[transition-state theory on r2SCAN+rVV10 (no better than guessing on published processes)] Ge(100)-(2×1), with one H on each dimer atom versus amorphous SiO2 with 4.1 OH per nm², initial uptake of SnCl4 with no inhibitor, precursor at 10 Pa (remark: this method missed its lab check on sticking probabilities; first steps on ideal surfaces, not a film's selectivity; one patch of a glass that a learned potential made; the limits are for a further step that takes 1 s or no time; the slab has a lower form; this approach missed its lab check on selectivity; uptake on H-terminated Ge is rough; uptake on SiO2 may be too low): lower bound of the common logarithm of the H-terminated Ge to SiO2 uptake-rate ratio at T = 250 °C = -5.7, log₁₀ of the H-terminated Ge to SiO2 uptake-rate ratio at 250 °C (upper limit) = -4.3
[transition-state theory on rev-vdW-DF2//r2SCAN+rVV10] clean copper (111) surface, tetraisopropoxohafnium adsorbed on a full inhibitor layer of acetic acid (bound by AcOH → C2H3O2* + ½ H2; 6.7 per nm²), A = 1.48 nm², P = 10 Pa (remark: not checked against measurements; with estimated vibrations): base-10 logarithm of the equilibrium fractional coverage of the intact adsorbate at 250 °C, without reactions = -10.4
[transition-state theory on optB88-vdW//r2SCAN+rVV10] bare TiN(100), reaction [C3H4F3S]* + MoCl5 → Cl* + [C3H4F3S]MoCl4 at a full inhibitor layer of CF3C2H4SH (bound by CF3C2H4SH → C3H4SF3* + ½ H2; 5.6 per nm²), 1.78 nm² cell, gas at 10 Pa (remark: not checked against measurements; from a constrained structure, not a true saddle; the final products' energy is unknown; the top may be a constrained point on the way into the layer; with estimated vibrations): log10(net TOF / s⁻¹) at 250 °C, without competing reactions = -37.2, log10(net TOF / s⁻¹) at 400 °C, without competing reactions = -29.4, log10(net TOF / s⁻¹) at 550 °C, without competing reactions = -24.5
[transition-state theory on r2SCAN+rVV10] clean tungsten (110) surface, reaction [C2H6N]* + Hf(MeCp)2Me2 → Me* + [C2H6N]Hf(MeCp)2Me (Hf(MeCp)2Me2 = dimethylbis(methylcyclopentadienyl)hafnium) at a full inhibitor layer of bis(dimethylamino)dimethylsilane (bound by SiMe2(NMe2)2 → SiC4H12N* + C2H6N*; 1.3 per nm²), A = 1.48 nm², P = 10 Pa (remark: not checked against measurements; from a constrained structure, not a true saddle; with estimated vibrations): log10 of the prefactor of the reaction from the adsorbed state in s⁻¹ at 250 °C = 11.3, log10 k_fwd (k_fwd in s⁻¹, adsorbed reactant) at 250 °C = -12.8
[r2SCAN+rVV10] model native oxide of W: a-WO3, 4.1 OH nm⁻², reaction MoCl5 → MoCl4* + Cl* at a full inhibitor layer of 3-hexyne (bound by hexyne + H* → C6H11*; 2.7 per nm²), 1.46 nm² surface unit cell (remark: not checked against measurements; one patch of a glass that a learned potential made): reaction energy to the adsorbed products, relative to the separated reactants = -0.92 eV
[optB88-vdW//r2SCAN+rVV10] chlorinated monoclinic HfO2(-111), with 2.3 terminal Cl and 6.9 bridging Cl per nm², reaction Cl* + RuO4 → RuO4Cl* (bound by one of its O in the place of that Cl), 1.31 nm² cell (remark: r2SCAN+rVV10 missed its lab check on barriers; includes the strain of a crowded layer): ΔE‡ (from the adsorbed state) = 1.11 eV, E_TS − E(separated reactants) = 0.72 eV
[transition-state theory on optB88-vdW//r2SCAN+rVV10] a-SiO2 with a surface OH coverage of 4.1 per nm², reaction [C6H5O]* + HfCl4 → Cl* + [C6H5O]HfCl3 at a full inhibitor layer of phenol (bound by phenol + OH* → C6H5O* + H2O; 4.1 per nm²), A = 1.45 nm², P = 10 Pa (remark: not checked against measurements; one patch of a glass that a learned potential made; the slab has a lower form; with estimated vibrations): log10(net TOF / s⁻¹) at 150 °C, without competing reactions = -22.1, log10(net TOF / s⁻¹) at 250 °C, without competing reactions = -18.1, log10(net TOF / s⁻¹) at 350 °C, without competing reactions = -15.3
[optB88-vdW//r2SCAN+rVV10] amorphous MoO3 with 4.1 × 10¹⁴ OH/cm² (model of Mo native oxide), reaction Ru(cymene)(chd) → Ru(cymene)* + chd (Ru(cymene)(chd) = (1,3-cyclohexadiene)(p-cymene)ruthenium), 1.46 nm² surface unit cell (remark: not checked against measurements; one patch of a glass that a learned potential made): overall reaction energy, separated reactants to separated products = -0.86 eV
[transition-state theory on rev-vdW-DF2//r2SCAN+rVV10] clean ruthenium (0001) surface, tris(acetylacetonato)iridium adsorbed on a full inhibitor layer of (dimethylamino)trimethylsilane (bound by SiMe3(NMe2) → SiC5H14N* + ½ H2; 1.9 per nm²), less one molecule per cell,, 1.57 nm² surface unit cell (remark: not checked against measurements; with estimated vibrations): decadic logarithm of the molecular desorption rate constant in s⁻¹ at 150 °C = 10.8
[ωB97M-V//r2SCAN+rVV10] β-Si3N4(0001) slab carrying 6.0 OH and 6.0 NH surface groups per nm², (benzene)(1,3-cyclohexadiene)ruthenium adsorbed, 1.50 nm² surface unit cell (remark: not checked against measurements; the slab has a lower form): energy change on adsorption of the intact molecule (negative if bound) = -0.87 eV
[transition-state theory on HSE06-D3(BJ)//r2SCAN+rVV10] a-TiO2 with a surface OH coverage of 4.1 per nm², reaction Ru(acac)2(CO)2 → Ru(acac)(CO)2* + acac* (Ru(acac)2(CO)2 = bis(acetylacetonato)dicarbonylruthenium), A = 1.46 nm², P = 10 Pa (remark: r2SCAN+rVV10 missed its lab check on sticking probabilities; a lower, reacted state exists; one patch of a glass that a learned potential made; the saddle may be that of another motion): Arrhenius activation energy for reaction from the adsorbed state (250 °C) = 0.48 eV, log10 k_fwd (k_fwd in s⁻¹, adsorbed reactant) at 250 °C = 8.6, lg(k_rev/s⁻¹), T = 250 °C = 12.6, lg(r_f / s⁻¹) per site, reverse reaction excluded, T = 250 °C = 4.1
[ωB97M-V//r2SCAN+rVV10] a-Al2O3 with a surface OH coverage of 7.2 per nm², reaction O-[C4H12NSi]* + MoO2(acac)2 → O-MoO(acac)2(O[C4H12NSi])* (MoO2(acac)2 = bis(acetylacetonato)dioxomolybdenum) at a full inhibitor layer of bis(dimethylamino)dimethylsilane (bound by SiMe2(NMe2)2 + H* → SiC4H12N* + C2H7N; 1.8 per nm²), 1.11 nm² surface unit cell (remark: not checked against measurements; one patch of a glass that a learned potential made; the slab has a lower form): E_TS − E(separated reactants) = 1.97 eV, reaction energy to the adsorbed products, relative to the separated reactants = -0.61 eV
[rev-vdW-DF2//r2SCAN+rVV10] model of the native oxide film on cobalt, wurtzite CoO(0001) with bridging OH at a surface density of 5.7 nm⁻², reaction O-H* + Ru(tmm)(CO)3 → O-Ru(CO)3(tmm·H)* (Ru(tmm)(CO)3 = tricarbonyl(trimethylenemethane)ruthenium) at a full inhibitor layer of (dimethylamino)trimethylsilane (bound by SiMe3(NMe2) + H* → SiC3H9* + C2H7N; 2.8 per nm²), less one molecule per cell,, 1.40 nm² surface unit cell (remark: not checked against measurements; this method nearly closes the oxide's gap): E_TS − E(separated reactants) = 0.98 eV, ΔE‡ (from the adsorbed state) = 1.62 eV, change in transition-state energy on inhibition, inhibited minus uninhibited, most favourable site on each surface = 0.54 eV, reaction energy to the adsorbed products, relative to the separated reactants = -0.23 eV